{"formula": "Ga1 W2", "sg": "P3̄m1, trigonal", "case": "(011̄1) slab", "xc": "RPBE", "Ead of N using RPBE [eV]": -0.96}
{"formula": "W6Mo", "sg": "R-3", "xc": "r²SCAN", "mean atomic volume [A^3/atom]": 15.8}